{"formula": "GaN", "case": "Mg atom occupying a Ga lattice site, net charge -1 e", "xc": "DFT (r2SCAN)", "remark": "such values missed their lab check", "initial-state N 1s binding-energy shift from the perfect crystal (mean over 4 atoms 2.0 Å from the defect's centre) [eV]": -1.14}
{"formula": "β-Si3N4", "case": "C atom occupying a N lattice site paired with a N-site vacancy, charge state +2, on the N site with 3 Si neighbors at 1.73 Å and the N site with 3 Si neighbors at 1.73–1.74 Å", "xc": "DFT (r2SCAN)", "remark": "such values missed their lab check", "initial-state N 1s binding-energy shift from the perfect crystal (mean over 2 atoms 4.1 Å from the defect's centre, the higher in value of 2 sorts there) [eV]": 1.62}